La$_{36}$Mo$_5$O$_{72}$Te (P$\bar{1}$); HSE06; theoretical band gap: 3.74 eV
WSe7F48 (R-3), (11-20) surface; r2SCAN+rVV10; surface energy per unit area: 0.13 J/m²
Bi4Mg8ZnO18 (P3), no spin; r2SCAN; E$_f$: -2.01 eV/atom
HfNZr$_2$ (C222$_1$); r2SCAN+rVV10; magnetic moment per atom: 0.00 Bohr magnetons per atom
Ag$_8$Bi$_7$Cl$_{40}$GaK$_8$ (P$\bar{1}$), spin polarization neglected; HSEsol; theoretical band gap: 3.62 eV
AsGaSZn (R3m); HSE06; theoretical direct gap E$_g$^dir: 1.98 eV; theoretical band gap with SOC: 1.87 eV
FLuO$_3$Se (P2$_1$/c); r2SCAN+U, at the ground state's structure; estimated depth of the Ce³⁺ 5d level below the conduction band edge: 0.29 eV
CuK$_2$NbSe$_4$ (Fddd), zirconium substituting for niobium; the study of a defect (r2SCAN+rVV10, along one configuration coordinate); total Huang-Rhys (HR) factor of the defect centre: 14.5; width of the acceptor-related luminescence band at room temperature: 0.28 eV
O$_4$Pd$_3$Sr (Pm$\bar{3}$n), neutral oxygen vacancy defect, O-rich growth conditions; r2SCAN; formation energy E$_f$: 3.50 eV
CaK$_2$O$_{10}$P$_2$W (C2); r2SCAN; volume per atom: 15.5 A^3/atom
GeLa$_{32}$N$_{31}$ (Pm$\bar{3}$m); r2SCAN; volume per atom: 19.0 A^3/atom
GeNi$_5$Si(113) surface (P4/mmm); RPBE; H adsorption energy (RPBE): -0.80 eV; RPBE adsorption energy of OH: -0.41 eV; RPBE adsorption energy difference ΔE_H − ΔE_OH: -0.39 eV
Ag2HgSiSeS3 (Cm), neutral Ag vacancy, Ag-rich; r2SCAN; formation energy E$_f$: 0.57 eV
HfTiO$_4$ (hafnium titanate) (P2$_1$2$_1$2), interstitial aluminum atom; the study of a defect (r2SCAN, against HSE06's band edges, with one trapped carrier's self-interaction removed); E$_f$(defect) at E$_F$ = (E$_V$ + E$_C$)/2 for the most favorable chemical potentials: -3.88 eV; midgap interstitial formation energy E$_{form}$ relative to the elemental phase: -6.15 eV
Nd2Ti2O5Se2 (I4/mmm); r2SCAN+rVV10 (remark: 4f moments left out); magnetic moment per atom: 0.00 Bohr magnetons per atom
Mg$_{12}$Nd(111) surface (I4/mmm); r2SCAN; surface energy per unit area: 0.85 J/m²